Relaxed structures from a DFT study of Cl on Te's site next to P on Te's site in CdTe (F-43m)

They can include metastable forms, forms that only their symmetry keeps from distorting, and reference structures, such as a clean host or a free molecule. Many lattices were held, and may come from another functional. Learned potentials proposed many of the starting structures, and made any amorphous part.

A supercell with the defect (108 Cd, 1 Cl, 1 P and 106 Te atoms), relaxed in r2SCAN:
216
Lattice="0 0 19.6721 0 19.6724 0 -19.6724 0 0" pbc="T T T"
Cd -16.413 16.397 0.003
Cd -6.559 19.635 0.002
Te -11.478 1.64 1.634
Te -4.876 1.596 1.621
Te -14.759 4.917 1.638
Te -8.18 4.901 1.64
Te -1.64 4.929 1.636
Te -18.034 8.203 1.634
Te -11.479 8.197 1.64
Te -4.918 8.201 1.632
Te -14.779 11.494 1.639
Te -8.196 11.474 1.634
Te -1.62 11.495 1.594
Te -18.118 14.765 1.577
Te -11.48 14.75 1.634
Te -4.897 14.769 1.609
Te -14.754 18.028 1.634
Te -8.218 18.027 1.633
Te -18.029 1.643 1.674
Cl -1.454 18.216 1.822
Cd -3.275 13.087 3.228
Cd -16.452 13.152 3.238
Cd -6.559 16.397 3.24
Cd -16.355 0.004 3.283
Cd -9.848 0.001 3.279
Cd -3.245 0.036 3.313
Cd -19.666 3.32 3.282
Cd -13.11 3.287 3.275
Cd -6.531 3.253 3.268
Cd -16.391 6.573 3.272
Cd -9.828 6.554 3.27
Cd -3.281 6.572 3.277
Cd -6.555 9.838 3.274
Cd -13.125 9.853 3.268
Cd -0.009 9.858 3.251
Cd -9.833 13.118 3.27
Cd -19.609 16.394 3.308
Cd -13.116 16.388 3.276
Te -14.742 1.649 4.928
Te -8.186 1.63 4.909
Te -1.601 1.645 4.924
Te -18.023 4.934 4.927
Te -11.469 4.92 4.918
Te -4.912 4.912 4.909
Te -14.754 8.207 4.917
Te -8.195 8.197 4.914
Te -1.636 8.21 4.908
Te -18.044 11.489 4.904
Te -11.476 11.482 4.912
Te -4.912 11.484 4.907
Te -14.776 14.752 4.898
Te -8.182 14.761 4.902
Te -1.661 14.788 4.866
Te -11.478 18.028 4.918
Te -4.875 18.015 4.873
Te -18.03 18.066 4.922
Cd -16.402 9.851 6.55
Cd -13.126 13.121 6.545
Cd -0.014 13.142 6.525
Cd -6.531 19.662 6.53
Cd -19.665 0.003 6.598
Cd -16.39 3.286 6.564
Cd -9.828 3.275 6.554
Cd -3.28 3.28 6.558
Cd -13.114 6.563 6.555
Cd -6.555 6.556 6.552
Cd -0.005 6.574 6.559
Cd -9.838 9.84 6.552
Cd -3.278 9.843 6.552
Cd -6.553 13.116 6.551
Cd -16.396 16.388 6.555
Cd -9.83 16.389 6.552
Cd -3.272 16.389 6.572
Cd -13.11 19.669 6.565
Te -18.023 1.648 8.213
Te -11.469 1.639 8.198
Te -4.912 1.63 8.19
Te -14.75 4.923 8.202
Te -8.193 4.916 8.195
Te -1.637 4.917 8.196
Te -18.034 8.207 8.198
Te -11.474 8.2 8.196
Te -4.915 8.197 8.191
Te -14.758 11.482 8.194
Te -8.195 11.479 8.191
Te -1.637 11.493 8.18
Te -18.044 14.758 8.189
Te -11.478 14.755 8.191
Te -4.916 14.753 8.197
Te -14.759 18.031 8.195
Te -8.179 18.033 8.18
Te -1.639 18.03 8.208
Cd -13.114 3.276 9.841
Cd -6.555 3.274 9.834
Cd -16.398 6.562 9.84
Cd -9.836 6.558 9.836
Cd -3.277 6.562 9.84
Cd -13.118 9.84 9.835
Cd -6.556 9.839 9.835
Cd -0.006 9.85 9.836
Cd -16.402 13.118 9.836
Cd -9.835 13.117 9.838
Cd -3.271 13.117 9.845
Cd -13.122 16.388 9.841
Cd -6.559 16.392 9.841
Cd -9.828 19.664 9.832
Cd -0.005 3.281 9.852
Cd -0.005 16.382 9.855
Cd -16.391 19.666 9.85
Cd -3.281 19.67 9.85
Te -14.754 1.638 11.485
Te -8.195 1.636 11.475
Te -1.636 1.63 11.488
Te -18.034 4.919 11.485
Te -11.474 4.917 11.479
Te -4.915 4.913 11.476
Te -14.755 8.198 11.477
Te -8.196 8.196 11.475
Te -1.64 8.202 11.481
Te -18.037 11.481 11.478
Te -11.478 11.479 11.476
Te -4.918 11.476 11.475
Te -8.188 14.748 11.483
Te -1.641 14.749 11.491
Te -14.77 14.76 11.484
Te -18.034 18.028 11.481
Te -11.479 18.033 11.476
Te -4.917 18.026 11.48
Cd -16.402 3.272 13.129
Cd -9.838 3.274 13.118
Cd -3.278 3.275 13.121
Cd -13.118 6.556 13.118
Cd -6.556 6.557 13.117
Cd -0.006 6.558 13.127
Cd -16.4 9.838 13.117
Cd -9.837 9.838 13.117
Cd -3.274 9.852 13.131
Cd -19.666 13.113 13.145
Cd -13.127 13.115 13.116
Cd -6.533 13.123 13.14
Cd -16.423 16.379 13.145
Cd -9.84 16.386 13.113
Cd -3.294 16.382 13.14
Cd -0.009 19.645 13.135
Cd -13.125 19.662 13.13
Cd -6.555 19.668 13.116
Te -18.044 1.626 14.768
Te -11.476 1.633 14.761
Te -4.912 1.629 14.763
Te -14.758 4.915 14.761
Te -8.196 4.912 14.758
Te -1.637 4.902 14.771
Te -18.037 8.199 14.76
Te -11.478 8.197 14.757
Te -4.918 8.197 14.755
Te -14.766 11.48 14.759
Te -8.196 11.475 14.754
Te -1.653 11.493 14.771
Te -4.878 14.719 14.794
Te -18.075 14.78 14.795
Te -11.483 14.753 14.756
Te -14.778 18.033 14.772
Te -8.197 18.028 14.752
Te -1.619 17.988 14.774
Cd -0.013 3.248 16.418
Cd -13.126 3.267 16.399
Cd -6.554 3.273 16.394
Cd -16.402 6.558 16.396
Cd -9.835 6.559 16.395
Cd -3.272 6.568 16.395
Cd -13.127 9.838 16.393
Cd -19.666 9.867 16.391
Cd -6.533 9.862 16.401
Cd -16.436 13.111 16.389
Cd -9.835 13.115 16.393
Cd -13.131 16.386 16.396
Cd -6.543 16.382 16.365
Cd -16.451 19.632 16.429
Cd -3.274 19.623 16.364
Cd -9.833 19.665 16.396
Cd -3.077 13.257 16.535
Cd -0.206 16.211 16.539
Te -14.776 1.62 18.031
Te -8.182 1.624 18.039
Te -18.044 4.91 18.036
Te -11.478 4.913 18.034
Te -4.917 4.918 18.032
Te -14.77 8.205 18.039
Te -8.189 8.204 18.026
Te -1.641 8.212 18.028
Te -11.482 11.477 18.032
Te -4.878 11.515 17.998
Te -8.185 14.749 18.027
P -1.61 14.713 17.991
Te -14.777 14.754 18.032
Te -18.117 17.971 18.042
Te -11.48 18.028 18.029
Te -4.897 18.005 18.046
Te -1.662 1.589 18.065
Te -18.076 11.517 18.059
Cd -3.36 15.944 19.22
Cd -0.207 13.262 19.489
Cd -19.605 0.035 19.667
Cd -16.395 3.277 19.667
Cd -9.83 3.274 19.667
Cd -3.272 3.295 19.666
Cd -13.122 6.563 19.666
Cd -6.56 6.562 19.67
Cd -0.005 6.577 19.66
Cd -9.84 9.835 19.665
Cd -16.423 9.867 19.657
Cd -3.295 9.862 19.661
Cd -13.132 13.118 19.664
Cd -6.542 13.088 19.66
Cd -9.842 16.374 19.652
Cd -13.116 19.67 19.665
